When a Mg5CoO6(111) slab (C2/m) (Mg2O2 termination above MgCoO2) is calculated with r2SCAN+U, the surface energy γ is 1.7 J/m^2.

We ran DFT (r2SCAN) on a spinel ZnSc2S4(111) slab (half a plane of Sc termination above Zn) and found that its surface energy γ is 0.8 J/m^2.